Simulation summary

Calculations on tetragonal NiPd4Ru4 in I4/mmm with MACE-MPA-0 (machine-learned potential) (remark: without LO-TO splitting) yield a top optical phonon of 193 cm⁻¹.
With HSE06 hybrid DFT, we obtain for trigonal CoFeBaO6 in P312 (at 1.5 GPa) a bulk modulus of 112 GPa.
With HSE06@PBE, we obtain for trigonal Ga4TeSe2S in P3m1 a calculated smallest direct gap of 1.041 eV.
Calculations on tetragonal Zn2SiO4 in I4/mmm with TM yield a mean electron mass of 0.30 electron masses.